compound & space group & case & functional & result \\
\hline
W$_3$ZrS$_6$Te$_2$ & Imm2 & ε_[001] = +2%, uniaxial & rVV10 & mean density of states in a window of roughly ±0.4 eV centred on E$_F$ 0.435 states/eV per atom; E(ε) − E(0) 3.726 meV/atom; uniaxial stress (tension positive) 2.772 GPa \\
Nb (niobium metal) & - & ε_[001] = -2%, uniaxial & WC & mean density of states in a window of roughly ±0.2 eV centred on E$_F$ 1.570 states/eV per atom; average Fermi velocity 5.414 10⁵ m/s \\
BaCaAl$_4$Se$_4$Te$_4$ & C222 & - & DFT-HSE06 & calculated lowest direct bandgap 3.337 eV; median optical transition energy E$_{med}$ 6.020 eV \\
HfMnIrSn & F-43m & - & MACE-MPA-0 (machine-learned potential) & volume per atom 16.8 Å³ per atom \\